| formula | system | method | remark | result |
|---|---|---|---|---|
| amorphous Si3N4 with 4.3 NH2 and 4.3 NH per nm² | reaction RuO4 → RuO4* (in which the surface's Si-N bond parts) at a full inhibitor layer of pivalic acid (bound by tBuCOOH + NH2* → C5H9O2* + NH3; 3.4 per nm²), less one molecule per cell,, 1.16 nm² cell, gas at 10 Pa | transition-state theory on optB88-vdW//r²SCAN+rVV10 | not checked against measurements; from a constrained structure, not a true saddle; its edge-sharing tetrahedra may be unusually reactive; one patch of a glass that a learned potential made; the final products' energy is unknown; the slab has a lower form; with estimated vibrations | log10 of the net rate per site in s⁻¹, ignoring competing reactions (150 °C) -68.7; log10 of the net rate per site in s⁻¹, ignoring competing reactions (250 °C) -55.4; log10 of the net rate per site in s⁻¹, ignoring competing reactions (350 °C) -46.4 |
| a-SiO2 with a surface OH coverage of 4.1 per nm² | reaction O-[C4H12NSi]* + Ti(NMe2)4 → O-Ti(NMe2)3* + [C4H12NSi]NMe2 (Ti(NMe2)4 = tetrakis(dimethylamido)titanium) at a full inhibitor layer of bis(dimethylamino)dimethylsilane (bound by SiMe2(NMe2)2 + H* → SiC4H12N* + C2H7N; 2.1 per nm²), less one molecule per cell,, 10 Pa gas pressure, 1.45 nm² cell | transition-state theory on HSE06-D3(BJ)//r²SCAN+rVV10 | not checked against measurements; a higher saddle may lie on the way; an unconfirmed saddle; one patch of a glass that a learned potential made; the reference layer relaxed to a lower form; the slab has a lower form; with estimated vibrations | log10 of the net rate per site in s⁻¹, ignoring competing reactions (150 °C) -14.5; log10 of the net rate per site in s⁻¹, ignoring competing reactions (250 °C) -12.3; log10 of the net rate per site in s⁻¹, ignoring competing reactions (350 °C) -10.8 |
| Ru(0001), with a quarter layer of O in hcp hollows (2×2) | reaction H2 → H* + H* (with one H going to the surface's O), 1.01 nm² cell, gas at 10 Pa | transition-state theory on optB88-vdW//r²SCAN+rVV10 | r2SCAN+rVV10 missed its lab check on barriers; the product can fall back, so it assumes a further step that takes 1 s; with estimated vibrations | log10 of the net rate per site in s⁻¹, ignoring competing reactions (150 °C) -8.0; log10 of the net rate per site in s⁻¹, ignoring competing reactions (250 °C) -8.6; log10 of the net rate per site in s⁻¹, ignoring competing reactions (350 °C) -8.9; log10 of the net rate per site in s⁻¹, ignoring competing reactions (450 °C) -9.2 |
| a-HfO2 with a surface OH coverage of 6.7 per nm² | reaction O-H* + Hf(NEtMe)4 → O-Hf(NEtMe)3* + HNEtMe (Hf(NEtMe)4 = tetrakis(ethylmethylamido)hafnium) at a full inhibitor layer of aniline (bound by aniline + OH* → C6H6N* + H2O; 4.2 per nm²), 10 Pa gas pressure, 1.19 nm² cell | transition-state theory on r²SCAN+rVV10 | not checked against measurements; a surface atom is drawn up, over an unknown barrier; an unconfirmed saddle; crowded by its periodic images; one patch of a glass that a learned potential made; with estimated vibrations | log10 of the net rate per site in s⁻¹, ignoring competing reactions (150 °C) -24.0; log10 of the net rate per site in s⁻¹, ignoring competing reactions (250 °C) -20.8; log10 of the net rate per site in s⁻¹, ignoring competing reactions (350 °C) -18.6 |
| clean W(110) surface | reaction [C6H5N]H* + Ta(NtBu)(NMe2)3 → [C6H5N]Ta(NtBu)(NMe2)2* + HNMe2 (Ta(NtBu)(NMe2)3 = (tert-butylimido)tris(dimethylamido)tantalum) at a full inhibitor layer of aniline (bound by aniline → C6H6N* + ½ H2; 2.0 per nm²), 10 Pa gas pressure, 1.48 nm² cell | transition-state theory on optB88-vdW//r²SCAN+rVV10 | not checked against measurements; with estimated vibrations | log10 of the net rate per site in s⁻¹, ignoring competing reactions (150 °C) -2.4; log10 of the net rate per site in s⁻¹, ignoring competing reactions (250 °C) -3.2; log10 of the net rate per site in s⁻¹, ignoring competing reactions (350 °C) -3.8 |